Simulation summary

At the DFT (PBEsol) level, monoclinic Sb1 Sc6 Se5 (C2/m, #12) shows a cell volume per atom of 20 Å3/atom. At the r²SCAN+D4 level, trigonal Cl1 Cs3 F2 (P-3m1, #164) shows a cell volume per atom of 31 Å3/atom. According to DFT (r2SCAN), MoSe2 (Pa-3) has a cell volume per atom of 21 Å3/atom. According to PET-OMAD-S (machine-learned potential), orthorhombic Al1 Ge2 In2 Rh1 Y3 (Ama2, #40) has a cell volume per atom of 21 Å3/atom. According to SevenNet-l3i5 (machine-learned potential), tetragonal titanium vanadium nitride TiVN2 (P4/mmm, #123) has a cell volume per atom of 9 Å3/atom. At the PET-OMAD-S+D3(BJ) (machine-learned potential) level, monoclinic indium gallium aluminum selenide InGaAl2Se6 (Cm, #8) shows a cell volume per atom of 23 Å3/atom. At the DFT (r2SCAN) level, hexagonal Ge2 Pd3 Si1 Ti3 (P-62m, #189) shows a cell volume per atom of 15 Å3/atom. According to PET-MAD-S 1.6 (machine-learned potential), orthorhombic cesium rubidium thallium chloride CsRb3Tl2Cl10 (Pmm2, #25) has a cell volume per atom of 35 Å3/atom. According to SevenNet-l3i5 (machine-learned potential), tetragonal Al8 Fe3 La4 Ni4 Ru1 (I-42m, #121) has a cell volume per atom of 18 Å3/atom. According to PET-OMat-S (machine-learned potential), monoclinic Sr2Ag2In intermetallic (C2/c, #15) has a cell volume per atom of 29 Å3/atom. According to N12, orthorhombic Rh2CuNiAl2 intermetallic (Fmm2, #42) (remark: doubtful: it relaxed to a cell whose proportions differ from the given one's by over 8%) has a cell volume per atom of 14 Å3/atom. According to DFT (PBEsol), trigonal Ba3Sr2In4 intermetallic (P-3m1, #164) has a cell volume per atom of 36 Å3/atom. At the DFT (r2SCAN) level, tetragonal CoPtCu2 intermetallic (P4mm, #99) shows a cell volume per atom of 12 Å3/atom. According to SCAN+rVV10, cubic Pt6AlIn intermetallic (Fm-3m, #225) has a cell volume per atom of 15 Å3/atom. At the DFT (r2SCAN) level, monoclinic As1 Ge2 Mg2 P1 Sb2 (C2, #5) shows a cell volume per atom of 27 Å3/atom. According to DFT (r2SCAN), orthorhombic Al1 C2 Ti2 V2 Zn1 (Imm2, #44) has a cell volume per atom of 13 Å3/atom. According to hybrid DFT (HSE06), orthorhombic CoTeO3 (cobalt(II) tellurite) (Pnma, #62) (remark: not the ground state) has a cell volume per atom of 12 Å3/atom. According to r²SCAN+SOC, tetragonal gallium tin arsenide GaSn2As (I-42d, #122) has a cell volume per atom of 29 Å3/atom. According to vdW-DF2, HfTaNbWC4 (Cm) has a cell volume per atom of 12 Å3/atom. At the DFT (r2SCAN) level, RbNaLiAsCl6 (R3) shows a cell volume per atom of 29 Å3/atom. According to DFT (PBEsol), monoclinic cadmium zinc sulfide Cd2ZnS3 (Cm, #8) has a cell volume per atom of 23 Å3/atom. At the PET-MAD-S 1.6 (machine-learned potential) level, Bi3SbAsSe2 (P-1) shows a cell volume per atom of 31 Å3/atom. According to DFT (PBEsol), tetragonal lutetium copper cobalt phosphide LuCuCoP2 (I-4m2, #119) has a cell volume per atom of 14 Å3/atom. According to DFT (r2SCAN), monoclinic Al2 Mg3 O8 Si1 (Cm, #8) has a cell volume per atom of 10 Å3/atom.